Calculated properties

Sc2Zr3N4 (P-3m1), dilute Mn solute by r²SCAN => heat of solution of Mn 1.08 eV, heat of solution of Mn at saturation 1.25 eV, change of volume by one atom of Mn -5.8 Å³
GaPtO4 (I41md) by r²SCAN => shear modulus 92 GPa, Young's modulus 243 GPa
W3O8 (Pbam) by r²SCAN => bulk modulus 209 GPa
CuAl2-type FeGe2 by GGA-PBEsol => density 8.10 g/cm³, energy above competing phases 23 meV/atom, states at Fermi level 0.32 per eV per atom [observed: density 7.7 g/cm³ (tetragonal)]